KMn5(SeO3)6 in C2/c; r2SCAN+U; average volume per atom 15 Å^3/atom
UTeO5 (uranyl tellurite) in Pbcm, #57; r2SCAN+rVV10; CBM effective mass 31.00 m_0
CsMg(NH)(NH2) in Pnma, #62; HSE06 hybrid DFT; computed min. direct gap 3.06 eV; computed SOC-corrected band gap 3.06 eV
spinel Co2MnS4; r2SCAN shifted to the HSE06 gap; direct contribution to the absorption coefficient at 589 nm 0.00 per μm; photovoltaic efficiency limit of a 0.5 μm film from direct optical transitions 12.1 %
Y4Bi2AsSe in P2/m, #10; r2SCAN+rVV10; imaginary part of the dielectric constant due to interband transitions at 0.5 eV 1.6; imaginary part of the dielectric constant due to interband transitions at 0.75 eV 0.99; imaginary part of the dielectric constant due to interband transitions at 1 eV 4.0; imaginary part of the dielectric constant due to interband transitions at 1.25 eV 5.8; imaginary part of the dielectric constant due to interband transitions at 1.5 eV 7.4; imaginary part of the dielectric constant due to interband transitions at 2 eV 8.5
Ti3AuGa2 in P4/mmm, #123; r2SCAN meta-GGA; computed SOC-corrected band gap 0.00 eV
RbKPbF6 in P-31c, #163; r2SCAN shifted to the HSE06 gap; direct absorption edge (α = 1 μm⁻¹) 6.15 eV; computed optical absorption onset relative to Eg 0.28 eV; direct absorption edge (α = 10 μm⁻¹) 6.37 eV; direct contribution to the absorption coefficient at 589 nm 0.00 per μm; photovoltaic efficiency limit of a 0.5 μm film from direct optical transitions 0.0 %
Nb6P2N in C2/m, #12; r2SCAN meta-GGA; mean imaginary part of the interband dielectric function from 800 to 2500 nm 45
Cs2Mo4O13 (caesium tetramolybdate) in P-1, #2; r2SCAN meta-GGA; computed band gap 3.5 eV
LiCrCl4 in Imma, #74; r2SCAN+U; average partial charge on lithium by Bader partitioning 0.91 e; average partial charge on chromium by Bader partitioning 1.66 e; average partial charge on chlorine by Bader partitioning -0.64 e
Sc4NiAu3 in P4/mmm, #123; r2SCAN meta-GGA; intraband plasma frequency 5.62 eV; root mean square (RMS) electron velocity on the Fermi surface 6.01 ×10⁵ m/s; interconnect figure of merit ρλ 9.78 ×10⁻¹⁶ Ω m²; lowest Drude plasma frequency 5.58 eV; maximum Drude plasma frequency 5.64 eV; ρ0λ along the best axis 9.29 ×10⁻¹⁶ Ω m²
CsNiNp2S4 in Cmcm, #63, 237Np Mössbauer resonance; r2SCAN meta-GGA; Np isomer shift relative to NpAl2 21 mm/s